First-principles data

compound, space group, theory, result
intermetallic VFeRhIr, #119, DFT-r2SCAN, Bader volume averaged over V sites 9.1 Å³; Bader volume averaged over Fe sites 10.3 Å³; Bader volume averaged over Rh sites 15.7 Å³; Bader volume averaged over Ir sites 18.4 Å³
intermetallic YMg₃Zn₈, #160, DFT-r2SCAN, DOS(EF) 0.30 per eV per atom
magnesium zinc chromium nitride (MgZn₂CrN₄), #31, DFT-r2SCAN, Bader volume averaged over Mg sites 5.3 Å³; Bader volume averaged over Zn sites 10.6 Å³; Bader volume averaged over Cr sites 7.5 Å³; Bader volume averaged over N sites 14.5 Å³
Mg2Co5SiB2, P4/mbm, DFT-r2SCAN, real relative permittivity (n² − k²) at 633 nm 2.0; imaginary permittivity ε″ at 633 nm 17